baddeleyite-type hafnium oxide, $\mathrm{N_{O}}$, threefold O site, charge +4, 1 unpaired electron(s), N relaxed off-site into an interstitial-plus-vacancy-like configuration
functional: PBEsol
distance from N to O (the nearest O among the neighbors of N and of its starting site): 1.35 Å
stretching force constant between N and O (the nearest O among the neighbors of N and of its starting site): 25.3 eV/Å²
distance from N to O (the 2nd nearest O among the neighbors of N and of its starting site): 1.37 Å
stretching force constant between N and O (the 2nd nearest O among the neighbors of N and of its starting site): 19.5 eV/Å²
distance from N to Hf (the nearest Hf among the neighbors of N and of its starting site): 2.30 Å
stretching force constant between N and Hf (the nearest Hf among the neighbors of N and of its starting site): 4.5 eV/Å²